Computed values

r2SCAN predicts that the (120) surface of MgBeO2 in Pna21 has a surface formation energy of 1.39 J/m^2.